Crystal	Symmetry	Case	Theory	net magnetization [Bohr magnetons per atom]	observed
rhombohedral BiFeO3	#161	-	LDA+U	0.00	BiFeO3 (perovskite): saturation moment per atom 0.01 μB (in a saturating field, 5 K, weak ferromagnetism of canted antiferromagnet, epitaxial film, SQUID magnetometry)
NbVNi	#38	-	DFT-PBE	0.00	-
FeTaO2Se2	#10	uniaxial strain ∥ [001]: +1.5%	DFT-PBEsol	0.00	-
ordered ReSe1.5Te0.5	#156	-	PW91	0.00	-
CoCuAl2	#123	uniaxial strain ∥ [100]: +1.5%	AM05	0.07	-
Co3Pd4Ni3	#8	-	DFT (r2SCAN)	0.96	-
Rb2Co6O7	#58	-	DFT (r2SCAN)	0.00	-
FePtPdNi	#47	-2.4% biaxial strain parallel to (010)	BLYP	1.14	-